Calculated properties

Q: What does TASK give for Ge_i near the HfO2/SiO2/Si0.75Ge0.25(001) interface (Si0.75Ge0.25 strained to Si) (7.0 Å into the Si0.75Ge0.25 from interface 4, the lower (001) face of Si0.75Ge0.25 against SiO2, bonded to 2 Ge + 4 Si at charge +2, bonded to 3 Si at charge -2) (remark: one site in one model; one charge is only metastable; not converged with the cell's size; the same calculation in HSE06 missed its lab check)?
A: The trap energy ET − EV for the -1/-2 transition, with respect to the Si0.75Ge0.25 valence band is 1.13 eV.

Task: estimate the HSE06 result for N on Si's site near the interface of pseudomorphic Si0.75Ge0.25 on Si(001) (Si side of interface 1, d = 7.2 Å) (remark: one site in one model; this method missed its lab check).
Answer: trap energy ET − EV for the +1/0 transition, with respect to the Si0.75Ge0.25 valence band 0.19 eV and trap energy ET − EV for the 0/-1 transition, with respect to the Si0.75Ge0.25 valence band 0.63 eV

Q: What does HSE06 give for a germanium vacancy close to the interface between SiO2 and Si0.75Ge0.25(110) strained to the Si lattice constant (4.8 Å from interface 1 on the Si0.75Ge0.25 side, at a site with 1 Ge and 3 Si nearest neighbours) (remark: one site in one model; the carrier is trapped on other atoms nearby; this method missed its lab check)?
A: The trap energy ET − EV for the -1/-2 transition, with respect to the Si0.75Ge0.25 valence band is 0.59 eV, the (-1/-2) charge transition level below the CBM of Si0.75Ge0.25 is 0.31 eV, the ε(-1/-2) − E_VBM, a-SiO2 is 4.41 eV and the depth of the (-1/-2) defect level below the conduction band edge of amorphous SiO2 is 3.06 eV.